| compound | system | theory | remark | min. d(Ta–O), adsorbate Ta to surface O [Å] | minimum H-bond length, surface O-H···N (H···acceptor distance) [Å] | maximum change in Ta–N bond length upon adsorption [Å] | maximum change in C–N bond length upon adsorption [Å] |
|---|---|---|---|---|---|---|---|
| Ta(NtBu)(NEt2)3 adsorbed on hydroxylated β-Ga2O3(010), with 5.8 terminal OH and 5.8 bridging OH per nm² | coverage 0.49 per nm², intact | r²SCAN+rVV10 | at best metastable, as a reacted form is lower in r2SCAN+rVV10 | 2.44 | 1.87 | 0.047 | 0.018 |